Calculated properties

[r²SCAN] a-InGaZnO (In:Ga:Zn = 3:2:1), O atom (bonded to 2 In and 1 Ga; 3.37 Å from the defect) at an O vacancy (charge 0; the missing O was bonded to 1 In, 1 Ga and 2 Zn; nearest metals In at 1.7 Å, Zn at 1.9 Å, Zn at 2.2 Å, Ga at 2.6 Å and In at 3.6 Å) (remark: not checked against measurements; a learned potential made the glass; includes a lasting rearrangement of the glass; with the core hole its sign may differ): initial-state O 1s core-level shift (CLS) from the mean O binding energy in the defect-free film = 0.05 eV, initial-state ΔBE(O 1s) vs. the same atom without the defect = -0.29 eV
[r²SCAN] amorphous In-Ga oxide (In:Ga = 2:1), O atom (bonded to 2 In and 1 Ga; to 3 In and 1 Ga without the defect; 3.46 Å from the defect) at an O vacancy holding one H (charge -1; as H on metal; the missing O was bonded to 2 In and 1 Ga; nearest metals Ga at 1.5 Å, In at 2.0 Å, In at 2.6 Å, In at 3.2 Å and Ga at 3.2 Å) (remark: not checked against measurements; a learned potential made the glass; it may ionize in a larger cell; metals trap two of the electrons, and in HSE06 such forms are almost never as stable as charge +1; without the cell's charged background, about 0.2 eV higher per unit of positive charge; with the core hole its sign may differ): initial-state O 1s core-level shift (CLS) from the mean O binding energy in the defect-free film = 0.11 eV, initial-state ΔBE(O 1s) vs. the same atom without the defect = -0.19 eV
[r²SCAN] amorphous In-Zn oxide (In:Zn = 2:1), O atom (bonded to 3 In and 1 Zn; 3.26 Å from the defect) at interstitial H (charge +1; as a hydroxyl; nearest metals Zn at 2.4 Å, In at 2.8 Å, In at 2.8 Å, In at 2.9 Å and In at 3.2 Å) (remark: not checked against measurements; a learned potential made the glass; without the cell's charged background, about 0.2 eV higher per unit of positive charge; with the core hole its sign may differ): initial-state O 1s core-level shift (CLS) from the mean O binding energy in the defect-free film = 0.34 eV, initial-state ΔBE(O 1s) vs. the same atom without the defect = 0.12 eV
[r²SCAN] a-InGaZnO (In:Ga:Zn = 1:4:1), O atom (bonded to 1 In and 2 Ga; 3.45 Å from the defect) at an O vacancy holding one H (charge +1; as H on metal; the missing O was bonded to 1 In, 2 Ga and 1 Zn; nearest metals Ga at 1.8 Å, Zn at 2.1 Å, Ga at 2.3 Å, In at 2.4 Å and Ga at 3.5 Å) (remark: not checked against measurements; a learned potential made the glass; without the cell's charged background, about 0.2 eV higher per unit of positive charge; with the core hole its sign may differ): initial-state O 1s core-level shift (CLS) from the mean O binding energy in the defect-free film = 0.20 eV, initial-state ΔBE(O 1s) vs. the same atom without the defect = 0.17 eV
[r²SCAN] amorphous In-Ga-Zn oxide (In:Ga:Zn = 2:1:1), O atom (bonded to 2 In, 1 Ga and 1 Zn; 2.86 Å from the defect) at interstitial H (charge +1; as a hydroxyl; nearest metals Zn at 2.5 Å, In at 2.6 Å, Zn at 2.7 Å, Ga at 2.9 Å and Zn at 2.9 Å) (remark: not checked against measurements; a learned potential made the glass; includes a lasting rearrangement of the glass; without the cell's charged background, about 0.2 eV higher per unit of positive charge; with the core hole its sign may differ): initial-state O 1s core-level shift (CLS) from the mean O binding energy in the defect-free film = 0.31 eV, initial-state ΔBE(O 1s) vs. the same atom without the defect = 0.39 eV
[r²SCAN] amorphous Ga-Zn mixed oxide with a molar Ga-to-Zn ratio of 1:1, O atom (bonded to 3 Ga; 3.88 Å from the defect) at an O vacancy holding one H (charge +1; as H on metal; the missing O was bonded to 1 Ga and 2 Zn; nearest metals Zn at 2.0 Å, Ga at 2.1 Å, Zn at 2.3 Å, Ga at 2.9 Å and Ga at 3.2 Å) (remark: not checked against measurements; a learned potential made the glass; without the cell's charged background, about 0.2 eV higher per unit of positive charge; with the core hole its sign may differ): initial-state O 1s core-level shift (CLS) from the mean O binding energy in the defect-free film = 0.54 eV, initial-state ΔBE(O 1s) vs. the same atom without the defect = 0.63 eV
[r²SCAN] amorphous In-Ga mixed oxide with a molar In-to-Ga ratio of 1:5, O atom (bonded to 1 In and 2 Ga; 3.09 Å from the defect) at interstitial H (charge +1; as a hydroxyl; nearest metals Ga at 2.5 Å, Ga at 2.6 Å, In at 2.8 Å, Ga at 2.8 Å and Ga at 2.8 Å) (remark: not checked against measurements; a learned potential made the glass; includes a lasting rearrangement of the glass; without the cell's charged background, about 0.2 eV higher per unit of positive charge; with the core hole its sign may differ): initial-state O 1s core-level shift (CLS) from the mean O binding energy in the defect-free film = -0.05 eV, initial-state ΔBE(O 1s) vs. the same atom without the defect = -0.44 eV
[r²SCAN] a-InGaZnO (In:Ga:Zn = 2:3:1), O atom (bonded to 1 In, 2 Ga and 1 Zn; 2.86 Å from the defect) at interstitial H (charge -1; as a hydroxyl; nearest metals Ga at 2.3 Å, In at 2.8 Å, In at 2.8 Å, In at 2.9 Å and Ga at 2.9 Å) (remark: not checked against measurements; a learned potential made the glass; metals trap two of the electrons, and in HSE06 such forms are almost never as stable as charge +1; includes a lasting rearrangement of the glass; without the cell's charged background, about 0.2 eV higher per unit of positive charge; with the core hole its sign may differ): initial-state O 1s core-level shift (CLS) from the mean O binding energy in the defect-free film = 0.82 eV, initial-state ΔBE(O 1s) vs. the same atom without the defect = -0.22 eV
[r²SCAN] amorphous In-Ga mixed oxide with a molar In-to-Ga ratio of 1:2, O atom (neighbours Ga at 1.80 Å (which has 4 O), Ga at 1.86 Å (5 O), In at 2.33 Å (6 O); 2.6 Å from the defect) at an O vacancy (charge 0; the missing O was bonded to 3 Ga; nearest metals Ga at 1.6 Å, Ga at 2.0 Å, Ga at 2.1 Å, In at 3.3 Å and Ga at 3.4 Å) (remark: not checked against measurements; a learned potential made the glass; includes a lasting rearrangement of the glass; with the core hole its sign may differ): initial-state O 1s core-level shift (CLS) from the mean O binding energy in the defect-free film = -0.33 eV, initial-state ΔBE(O 1s) vs. the same atom without the defect = 0.53 eV
[r²SCAN] amorphous In-Zn oxide (In:Zn = 1:2), O atom (bonded to 1 In and 3 Zn; 3.00 Å from the defect) at an O vacancy holding two H (charge +2; as one H on metal and a hydroxyl; the missing O was bonded to 1 In and 3 Zn; nearest metals Zn at 1.9 Å, Zn at 2.0 Å, In at 2.2 Å, Zn at 2.2 Å and Zn at 2.8 Å) (remark: not checked against measurements; a learned potential made the glass; without the cell's charged background, about 0.2 eV higher per unit of positive charge; with the core hole its sign may differ): initial-state O 1s core-level shift (CLS) from the mean O binding energy in the defect-free film = -0.05 eV, initial-state ΔBE(O 1s) vs. the same atom without the defect = -0.13 eV
[r²SCAN] a-InGaZnO (In:Ga:Zn = 1:3:6), O atom (neighbours Ga at 1.90 Å (which has 4 O), Zn at 1.99 Å (4 O), Zn at 2.07 Å (4 O), Zn at 2.10 Å (4 O); 2.2 Å from the defect) at an O vacancy (charge +2; the missing O was bonded to 2 Ga and 1 Zn; nearest metals Ga at 2.0 Å, Zn at 2.5 Å, Zn at 3.1 Å, Ga at 3.2 Å and Zn at 3.4 Å) (remark: not checked against measurements; a learned potential made the glass; includes a lasting rearrangement of the glass; without the cell's charged background, about 0.2 eV higher per unit of positive charge; with the core hole its sign may differ): initial-state O 1s core-level shift (CLS) from the mean O binding energy in the defect-free film = 1.04 eV, initial-state ΔBE(O 1s) vs. the same atom without the defect = 1.49 eV
[r²SCAN] amorphous In-Zn oxide (In:Zn = 5:1), O atom (bonded to 3 In; 3.61 Å from the defect) at interstitial H (charge -1; as H on metal; nearest metals In at 1.7 Å, In at 2.5 Å, In at 3.1 Å, In at 3.3 Å and In at 3.4 Å) (remark: not checked against measurements; a learned potential made the glass; usually not the lowest form at this charge; includes a lasting rearrangement of the glass; without the cell's charged background, about 0.2 eV higher per unit of positive charge; with the core hole its sign may differ): initial-state O 1s core-level shift (CLS) from the mean O binding energy in the defect-free film = -0.11 eV, initial-state ΔBE(O 1s) vs. the same atom without the defect = 0.17 eV
[r²SCAN] a-InGaZnO (In:Ga:Zn = 1:2:1), O atom (bonded to 2 In and 1 Ga; 2.56 Å from the defect) at an O vacancy holding one H (charge -1; as H on metal; the missing O was bonded to 2 In and 1 Ga; nearest metals Zn at 1.6 Å, Ga at 1.7 Å, In at 2.3 Å, In at 2.5 Å and In at 3.7 Å) (remark: not checked against measurements; a learned potential made the glass; metals trap two of the electrons, and in HSE06 such forms are almost never as stable as charge +1; without the cell's charged background, about 0.2 eV higher per unit of positive charge; with the core hole its sign may differ): initial-state O 1s core-level shift (CLS) from the mean O binding energy in the defect-free film = -0.12 eV, initial-state ΔBE(O 1s) vs. the same atom without the defect = 0.18 eV
[r²SCAN] amorphous form of Ga2O3, O atom (bonded to 3 Ga; to 4 Ga without the defect; 1.76 Å from the defect) at interstitial H (charge -1; as a hydroxyl; nearest metals Ga at 2.3 Å, Ga at 2.3 Å, Ga at 2.4 Å, Ga at 2.5 Å and Ga at 2.9 Å) (remark: not checked against measurements; a learned potential made the glass; metals trap two of the electrons; includes a lasting rearrangement of the glass; without the cell's charged background, about 0.2 eV higher per unit of positive charge; with the core hole its sign may differ): initial-state O 1s core-level shift (CLS) from the mean O binding energy in the defect-free film = -0.16 eV, initial-state ΔBE(O 1s) vs. the same atom without the defect = 0.09 eV
[r²SCAN] amorphous Ga-Zn oxide (Ga:Zn = 2:1), O atom (bonded to 2 Ga and 1 Zn; 3.54 Å from the defect) at interstitial H (charge -1; as H on metal; nearest metals Ga at 1.6 Å, Ga at 3.3 Å, Ga at 3.4 Å, Ga at 3.5 Å and Ga at 3.5 Å) (remark: not checked against measurements; a learned potential made the glass; usually not the lowest form at this charge; without the cell's charged background, about 0.2 eV higher per unit of positive charge; with the core hole its sign may differ): initial-state O 1s core-level shift (CLS) from the mean O binding energy in the defect-free film = 0.43 eV, initial-state ΔBE(O 1s) vs. the same atom without the defect = -0.45 eV
[r²SCAN] amorphous InGaZnO4 of low density (5.24 g/cm³), O atom (neighbours Zn at 1.92 Å (which has 4 O), In at 2.07 Å (4 O), In at 2.12 Å (4 O); 1.87 Å from the defect) at an O vacancy (charge +2; the missing O was bonded to 1 In, 1 Ga and 1 Zn; nearest metals Zn at 1.8 Å, In at 2.3 Å, Ga at 2.5 Å, Ga at 3.5 Å and In at 4.0 Å) (remark: not checked against measurements; a learned potential made the glass; includes a lasting rearrangement of the glass; without the cell's charged background, about 0.2 eV higher per unit of positive charge; with the core hole its sign may differ): initial-state O 1s core-level shift (CLS) from the mean O binding energy in the defect-free film = 0.57 eV, initial-state ΔBE(O 1s) vs. the same atom without the defect = 1.20 eV
[r²SCAN] amorphous Ga-Zn mixed oxide with a molar Ga-to-Zn ratio of 5:1, O atom (bonded to 2 Ga and 1 Zn; 3.82 Å from the defect) at interstitial H (charge -1; as a hydroxyl; nearest metals Ga at 2.3 Å, Ga at 2.5 Å, Ga at 2.6 Å, Zn at 2.7 Å and Ga at 2.9 Å) (remark: not checked against measurements; a learned potential made the glass; metals trap two of the electrons; without the cell's charged background, about 0.2 eV higher per unit of positive charge; with the core hole its sign may differ): initial-state O 1s core-level shift (CLS) from the mean O binding energy in the defect-free film = -0.63 eV, initial-state ΔBE(O 1s) vs. the same atom without the defect = -0.46 eV
[r²SCAN] a-InGaZnO (In:Ga:Zn = 1:3:2), O atom (bonded to 1 In and 3 Zn; to 1 In and 2 Zn without the defect; 2.77 Å from the defect) at interstitial H (charge -1; as H on metal; nearest metals Ga at 1.8 Å, Zn at 1.8 Å, Zn at 2.8 Å, In at 2.9 Å and Ga at 3.1 Å) (remark: not checked against measurements; a learned potential made the glass; usually not the lowest form at this charge; without the cell's charged background, about 0.2 eV higher per unit of positive charge; with the core hole its sign may differ): initial-state O 1s core-level shift (CLS) from the mean O binding energy in the defect-free film = 0.14 eV, initial-state ΔBE(O 1s) vs. the same atom without the defect = 0.05 eV
[r²SCAN] a-InGaZnO (In:Ga:Zn = 3:1:1), O atom (bonded to 2 In and 2 Zn; 3.83 Å from the defect) at interstitial H (charge +1; as a hydroxyl; nearest metals In at 2.4 Å, Zn at 2.5 Å, Zn at 2.6 Å, In at 2.6 Å and In at 2.6 Å) (remark: not checked against measurements; a learned potential made the glass; without the cell's charged background, about 0.2 eV higher per unit of positive charge; with the core hole its sign may differ): initial-state O 1s core-level shift (CLS) from the mean O binding energy in the defect-free film = -0.05 eV, initial-state ΔBE(O 1s) vs. the same atom without the defect = 0.26 eV
[r²SCAN] amorphous In-Zn mixed oxide with a molar In-to-Zn ratio of 1:3, O atom (bonded to 4 Zn; 3.49 Å from the defect) at interstitial H (charge +1; as a hydroxyl; nearest metals Zn at 2.3 Å, Zn at 2.4 Å, Zn at 2.5 Å, Zn at 2.8 Å and In at 3.3 Å) (remark: not checked against measurements; a learned potential made the glass; includes a lasting rearrangement of the glass; without the cell's charged background, about 0.2 eV higher per unit of positive charge; with the core hole its sign may differ): initial-state O 1s core-level shift (CLS) from the mean O binding energy in the defect-free film = -0.10 eV, initial-state ΔBE(O 1s) vs. the same atom without the defect = -0.02 eV
[r²SCAN] a-InGaZnO (In:Ga:Zn = 5:1:3), O atom (bonded to 4 In; 3.04 Å from the defect) at interstitial H (charge -1; as H on metal; nearest metals In at 2.0 Å, In at 2.0 Å, Zn at 2.6 Å, Zn at 3.0 Å and Ga at 3.2 Å) (remark: not checked against measurements; a learned potential made the glass; usually not the lowest form at this charge; without the cell's charged background, about 0.2 eV higher per unit of positive charge; with the core hole its sign may differ): initial-state O 1s core-level shift (CLS) from the mean O binding energy in the defect-free film = 0.20 eV, initial-state ΔBE(O 1s) vs. the same atom without the defect = -0.07 eV
[r²SCAN] amorphous In-Zn mixed oxide with a molar In-to-Zn ratio of 1:1, O atom (bonded to 4 In; 3.73 Å from the defect) at interstitial H (charge -1; as a hydroxyl; nearest metals Zn at 2.6 Å, Zn at 2.6 Å, In at 2.7 Å, In at 2.7 Å and Zn at 3.0 Å) (remark: not checked against measurements; a learned potential made the glass; it may ionize in a larger cell; metals trap two of the electrons, and in HSE06 such forms are almost never as stable as charge +1; includes a lasting rearrangement of the glass; without the cell's charged background, about 0.2 eV higher per unit of positive charge; with the core hole its sign may differ): initial-state O 1s core-level shift (CLS) from the mean O binding energy in the defect-free film = -0.11 eV, initial-state ΔBE(O 1s) vs. the same atom without the defect = -0.24 eV
[r²SCAN] amorphous In2O3, O atom (bonded to 3 In; 3.24 Å from the defect) at an O vacancy (charge +2; the missing O was bonded to 4 In; nearest metals In at 2.5 Å, In at 2.5 Å, In at 2.5 Å, In at 2.7 Å and In at 3.5 Å) (remark: not checked against measurements; a learned potential made the glass; without the cell's charged background, about 0.2 eV higher per unit of positive charge; with the core hole its sign may differ): initial-state O 1s core-level shift (CLS) from the mean O binding energy in the defect-free film = -0.27 eV, initial-state ΔBE(O 1s) vs. the same atom without the defect = 0.33 eV
[r²SCAN] a-InGaZnO (In:Ga:Zn = 5:1:6), O atom (bonded to 2 In and 1 Zn; 3.64 Å from the defect) at an O vacancy (charge 0; the missing O was bonded to 3 In and 1 Zn; nearest metals Zn at 1.6 Å, In at 2.1 Å, In at 2.3 Å, In at 2.8 Å and In at 2.9 Å) (remark: not checked against measurements; a learned potential made the glass; with the core hole its sign may differ): initial-state O 1s core-level shift (CLS) from the mean O binding energy in the defect-free film = -0.36 eV, initial-state ΔBE(O 1s) vs. the same atom without the defect = -0.07 eV
[r²SCAN] amorphous In-Zn mixed oxide with a molar In-to-Zn ratio of 1:5, O atom (neighbours Zn at 1.91 Å (which has 4 O), Zn at 1.98 Å (5 O), Zn at 2.05 Å (5 O), In at 2.21 Å (6 O); 3.62 Å from the defect) at an O vacancy holding two H (charge 0; as two H on metals; the missing O was bonded to 2 In and 2 Zn; nearest metals Zn at 1.9 Å, In at 2.2 Å, In at 2.5 Å, Zn at 2.7 Å and Zn at 3.6 Å) (remark: not checked against measurements; a learned potential made the glass; with the core hole its sign may differ): initial-state O 1s core-level shift (CLS) from the mean O binding energy in the defect-free film = -0.47 eV, initial-state ΔBE(O 1s) vs. the same atom without the defect = -0.48 eV
[r²SCAN] amorphous In-Ga-Zn oxide (In:Ga:Zn = 4:1:1), O atom (bonded to 2 In, 1 Ga and 1 Zn; 3.85 Å from the defect) at interstitial H (charge +1; as a hydroxyl; nearest metals In at 2.5 Å, In at 2.6 Å, In at 2.6 Å, In at 2.7 Å and Ga at 2.8 Å) (remark: not checked against measurements; a learned potential made the glass; without the cell's charged background, about 0.2 eV higher per unit of positive charge; with the core hole its sign may differ): initial-state O 1s core-level shift (CLS) from the mean O binding energy in the defect-free film = 0.04 eV, initial-state ΔBE(O 1s) vs. the same atom without the defect = -0.03 eV
[r²SCAN] amorphous In-Ga mixed oxide with a molar In-to-Ga ratio of 1:1, O atom (bonded to 2 In and 1 Ga; 3.91 Å from the defect) at interstitial H (charge +1; as a hydroxyl; nearest metals Ga at 2.4 Å, Ga at 2.7 Å, In at 2.8 Å, In at 2.8 Å and In at 2.8 Å) (remark: not checked against measurements; a learned potential made the glass; without the cell's charged background, about 0.2 eV higher per unit of positive charge; with the core hole its sign may differ): initial-state O 1s core-level shift (CLS) from the mean O binding energy in the defect-free film = -0.33 eV, initial-state ΔBE(O 1s) vs. the same atom without the defect = 0.15 eV
[r²SCAN] amorphous In-Ga-Zn oxide (In:Ga:Zn = 3:1:2), O atom (of a hydroxyl; neighbours Zn at 2.11 Å (which has 4 O), In at 2.17 Å (5 O), In at 2.34 Å (6 O); H at 0.980 Å; 0.98 Å from the defect) at interstitial H (charge +1; as a hydroxyl; nearest metals Zn at 2.4 Å, In at 2.5 Å, Zn at 2.7 Å, In at 2.8 Å and Ga at 2.8 Å) (remark: not checked against measurements; a learned potential made the glass; without the cell's charged background, about 0.2 eV higher per unit of positive charge; with the core hole its sign may differ): initial-state O 1s core-level shift (CLS) from the mean O binding energy in the defect-free film = 1.34 eV, initial-state ΔBE(O 1s) vs. the same atom without the defect = 1.85 eV
[r²SCAN] a-InGaZnO (In:Ga:Zn = 2:1:2), O atom (bonded to 2 In and 2 Zn; to 2 In and 1 Zn without the defect; 3.46 Å from the defect) at an O vacancy (charge +2; the missing O was bonded to 1 In, 1 Ga and 1 Zn; nearest metals Ga at 1.9 Å, Zn at 2.0 Å, In at 2.6 Å, Ga at 3.3 Å and Ga at 3.3 Å) (remark: not checked against measurements; a learned potential made the glass; includes a lasting rearrangement of the glass; without the cell's charged background, about 0.2 eV higher per unit of positive charge; with the core hole its sign may differ): initial-state O 1s core-level shift (CLS) from the mean O binding energy in the defect-free film = -0.25 eV, initial-state ΔBE(O 1s) vs. the same atom without the defect = 0.39 eV
[r²SCAN] amorphous In-Ga oxide (In:Ga = 3:1), O atom (bonded to 4 In; 3.13 Å from the defect) at an O vacancy (charge +2; the missing O was bonded to 3 In and 1 Ga; nearest metals In at 2.1 Å, Ga at 2.4 Å, In at 2.5 Å, In at 2.7 Å and Ga at 3.3 Å) (remark: not checked against measurements; a learned potential made the glass; without the cell's charged background, about 0.2 eV higher per unit of positive charge; with the core hole its sign may differ): initial-state O 1s core-level shift (CLS) from the mean O binding energy in the defect-free film = 0.20 eV, initial-state ΔBE(O 1s) vs. the same atom without the defect = -0.03 eV